Task: estimate the r2SCAN on r2SCAN+rVV10 geometries result for a surface Ru atom (bonded to 6 Al and 4 Ru, and to O of the adsorbate; level with the adsorbate-free surface's top heavy atom) beside reacted Si(OEt)4 (split into C6H15O3Si (on Al and Ru) and C2H5O (on Al and Ru)) on clean RuAl(110) (θ = 1.00 nm⁻²) (remark: other products may be lower).
Answer: Q_Bader of Ru (ground state) -1.55 e and Bader charge on Ru in the core-hole state, including the charge of the hole -1.42 e

Q: What does r2SCAN on r2SCAN+rVV10 geometries give for a Ru atom (in C7H10Ru; bonded to H and 5 C, and to 2 Si of the surface) of the adsorbed product of the step Si-H* + Ru(EtCp)(dmpd) → Si-Ru(EtCp)* + Hdmpd (dmpd = 2,4-dimethylpentadienyl) on dimerized Si(100) (2×1) with a monolayer of H, one on each dimer atom (θ = 0.85 nm⁻²) (remark: the product may have lower forms; less sure, as electrons probably drifted into a level that the hole pulls down)?
A: The Bader charge on Ru in the core-hole state, including the charge of the hole is -0.05 e and the extra electrons in the adsorbate's Bader volumes with the core hole relative to the ground state (overestimate of charge transfer) is 0.67.

Task: estimate the DFT-r2SCAN result for Ru interstitial in a-Pd80Si20 (initial guess: largest voids, structure relaxed, mean across sites) (remark: a learned potential made the glass).
Answer: Bader charge of Ru at the saddle point of the lowest-barrier hop -0.16 e, V_Bader(Ru) at the lowest-barrier saddle point 15.5 Å³, magnetic moment of Ru at the saddle point of the lowest-barrier hop 0.8 Bohr magnetons and first-neighbor distance of Ru at the saddle of the hop with the lowest activation energy 2.33 Å

Q: What does DFT-r2SCAN give for a Ru atom (bonded to 1 O at 2.27 Å and 9 Ru at 2.58 to 2.77 Å; in the electrode's outer plane) in a stack of amorphous SiO2 layer between (0001)-oriented ruthenium electrodes with an additional 1.1 oxygen atoms per square nanometre (remark: one small model of the interface)?
A: The topological (Bader) charge of Ru in the ground state is 0.15 e.

Q: What does DFT-r2SCAN give for vacancy-mediated migration of ruthenium in N1 V1 [P-6m2, hexagonal] (substitutional on the N site, paired with V_N)?
A: The Bader atomic charge of ruthenium in the transition-state configuration is -0.79 e, the m_Ru at the TS is 0.0 Bohr magnetons, the relaxation volume at the saddle point is 16.7 Å³, the shortest Ru–N separation in the transition-state geometry is 2.11 Å and the shortest Ru–V separation in the transition-state geometry is 2.15 Å.

Q: What does r2SCAN on r2SCAN+rVV10 geometries give for a Ru atom (in C8H10O2Ru; bonded to 6 C, and to 2 Ru of the surface) of the adsorbed product of the step Ru(dmbd)(CO)3 → Ru(dmbd)(CO)2* + CO* (dmbd = 2,3-dimethylbutadiene) on clean Ru(0001) (θ = 0.99 nm⁻²) (remark: the product may have lower forms)?
A: The Q_Bader of Ru (ground state) is 0.53 e, the Bader charge on Ru in the core-hole state, including the charge of the hole is 0.16 e and the extra electrons in the adsorbate's Bader volumes with the core hole relative to the ground state (overestimate of charge transfer) is 1.01.

Task: estimate the r2SCAN on r2SCAN+rVV10 geometries result for a Ru atom (in C8H10O2Ru; bonded to 6 C, and to 3 Mo of the surface) of the adsorbed product of the step Ru(dmbd)(CO)3 → Ru(dmbd)(CO)2* + CO* (dmbd = 2,3-dimethylbutadiene) on bare Mo(110) (coverage 0.89 per nm²) (remark: the product may have lower forms).
Answer: Q_Bader of Ru (ground state) 0.33 e, Bader charge on Ru in the core-hole state, including the charge of the hole -0.01 e and extra electrons in the adsorbate's Bader volumes with the core hole relative to the ground state (overestimate of charge transfer) 1.00

Task: estimate the r2SCAN+rVV10 result for one Ru atom on free-standing monolayer h-BN with a divacancy (where it lands).
Answer: Bader charge of Ru 0.49 e, Hirshfeld magnetic moment of Ru 0.01 Bohr magnetons, total magnetisation 0 Bohr magnetons, minimum Ru–N separation 1.98 Å and minimum Ru–B separation 2.15 Å

Task: estimate the DFT-r2SCAN result for Ru on Ni's site in NiAl [Pm-3m].
Answer: Bader charge on Ru -3.16 e, Ru magnetic moment 0.0 Bohr magnetons, Ω_rel 3.7 Å³, nearest Ru–Al separation 2.51 Å and nearest Ru–Ni separation 2.86 Å

Q: What does r2SCAN+rVV10 give for isolated Ru atom on free-standing monolayer 1H-MoS2 with one Nb-for-Mo substitution (relaxed adsorption geometry)?
A: The Bader charge of Ru is 0.53 e, the Hirshfeld magnetic moment of Ru is 2.08 Bohr magnetons, the total magnetisation is 3 Bohr magnetons, the minimum Ru–S separation is 2.31 Å and the minimum Ru–Nb separation is 2.92 Å.

Task: estimate the r2SCAN+rVV10 result for one Ru atom on free-standing pristine graphene, at 6% biaxial tension (where it lands).
Answer: Bader charge of Ru 0.54 e, Hirshfeld magnetic moment of Ru 1.72 Bohr magnetons, total magnetisation 2 Bohr magnetons and minimum Ru–C separation 2.24 Å

Q: What does DFT-r2SCAN give for vacancy-mediated migration of ruthenium in Al3 Sc1 [Pm-3m, cubic] (substitutional on the Al site, paired with V_Al)?
A: The Bader atomic charge of ruthenium in the transition-state configuration is -2.81 e, the m_Ru at the TS is 0.0 Bohr magnetons, the relaxation volume at the saddle point is -0.7 Å³, the shortest Ru–Al separation in the transition-state geometry is 2.43 Å and the shortest Ru–Sc separation in the transition-state geometry is 2.88 Å.

Task: estimate the DFT-r2SCAN result for Ru migration by the interstitial mechanism in TaN [P-6m2].
Answer: Bader atomic charge of ruthenium in the transition-state configuration -0.68 e, m_Ru at the TS 0.0 Bohr magnetons, relaxation volume at the saddle point 23.5 Å³, shortest Ru–N separation in the transition-state geometry 2.04 Å and shortest Ru–Ta separation in the transition-state geometry 2.31 Å

Q: What does r2SCAN+rVV10 give for single Ru atom on suspended single-layer GaSe with one V_Se in the top face (adsorbed state for incidence from below)?
A: The Bader charge of Ru is 0.45 e, the Hirshfeld magnetic moment of Ru is 2.52 Bohr magnetons, the total magnetisation is 4 Bohr magnetons and the minimum Ru–Se separation is 2.56 Å.

Q: What does DFT-r2SCAN give for an extra Ru atom in amorphous TiN (relaxed from the largest voids, mean over sites) (remark: a learned potential made the glass)?
A: The Bader charge of Ru at the saddle point of the lowest-barrier hop is -0.20 e, the V_Bader(Ru) at the lowest-barrier saddle point is 16.6 Å³, the magnetic moment of Ru at the saddle point of the lowest-barrier hop is 0.0 Bohr magnetons and the first-neighbor distance of Ru at the saddle of the hop with the lowest activation energy is 2.04 Å.

Q: What does r2SCAN+rVV10 give for Ru/1H-WSe2 free-standing monolayer with two adjacent top-face Se monovacancies (one Ru atom) (adsorbed state for incidence from below)?
A: The Bader charge of Ru is 0.21 e, the Hirshfeld magnetic moment of Ru is 1.40 Bohr magnetons, the total magnetisation is 2 Bohr magnetons, the minimum Ru–Se separation is 2.36 Å and the minimum Ru–W separation is 2.73 Å.

Q: What does DFT-r2SCAN give for Ru interstitial in a-Ta40W35Si25 (initial guess: largest voids, structure relaxed, mean across sites) (remark: a learned potential made the glass)?
A: The Bader charge of Ru at the saddle point of the lowest-barrier hop is -1.23 e, the V_Bader(Ru) at the lowest-barrier saddle point is 17.9 Å³, the magnetic moment of Ru at the saddle point of the lowest-barrier hop is 0.0 Bohr magnetons and the first-neighbor distance of Ru at the saddle of the hop with the lowest activation energy is 2.35 Å.

Task: estimate the DFT-r2SCAN result for Ru interstitial in a-Zr2Al2O7 (q = 0 e, averaged over the simulation cells) (remark: a learned potential made the glass).
Answer: atoms-in-molecules charge of Ru in the pre-migration state 0.26 e, total spin magnetic moment at the initial NEB endpoint 0 Bohr magnetons, nearest-neighbor distance of Ru in the initial state of migration 2.05 Å and E_strain of the glass (initial state of migration) 1.56 eV

Q: What does DFT-r2SCAN give for an extra Ru atom in amorphous W36Si14N50 (relaxed from the largest voids, mean over sites) (remark: a learned potential made the glass)?
A: The QB(Ru), relaxed site is 0.02 e, the Bader volume of Ru at its equilibrium site is 17.1 Å³, the magnetic moment of Ru at its equilibrium site is 0.0 Bohr magnetons and the d_min(Ru–X) at rest, X = any neighbouring atom is 2.06 Å.

Q: What does DFT-r2SCAN give for Ru interstitial in a-Ta3N5 (q = +2 e, averaged over the simulation cells) (remark: a learned potential made the glass)?
A: The Bader charge of Ru at the transition state of migration is 0.88 e, the total magnetisation at the diffusion saddle point is 0 Bohr magnetons, the d_min(Ru–X), X = any atom, migration saddle point is 1.97 Å and the E_strain(TS) of the amorphous host, migration is 3.21 eV.

Task: estimate the DFT-r2SCAN result for Ru interstitial in a-Ti42Si8N50 (initial guess: largest voids, structure relaxed, mean across sites) (remark: a learned potential made the glass).
Answer: QB(Ru), relaxed site -0.05 e, Bader volume of Ru at its equilibrium site 18.0 Å³, magnetic moment of Ru at its equilibrium site 0.0 Bohr magnetons and d_min(Ru–X) at rest, X = any neighbouring atom 2.04 Å

Q: What does DFT-r2SCAN give for ruthenium replacing carbon in C1 Nb1 [Fm-3m, cubic]?
A: The Bader charge on Ru is -1.20 e, the Ru magnetic moment is 0.0 Bohr magnetons, the Ω_rel is 12.2 Å³ and the nearest Ru–Nb separation is 2.43 Å.

Q: What does DFT-r2SCAN give for an extra Ru atom in amorphous In2O3 (charge +4, mean over cells' lowest sites) (remark: a learned potential made the glass; charge or spin leaves the guest in some cells; an electronic state is unsure)?
A: The Bader charge of Ru is 1.93 e and the total magnetisation is 2 Bohr magnetons.

Task: estimate the r2SCAN on r2SCAN+rVV10 geometries result for a Ru atom (bonded to H and 9 C, and to Si of the surface) of intact adsorbed RuCp2 on bare β-Si3N4(0001) (coverage 0.67 per nm²) (remark: the surface is metastable, as it has a lower form; partly dissociated, with a bond stretched by over 18%).
Answer: Q_Bader of Ru (ground state) 0.49 e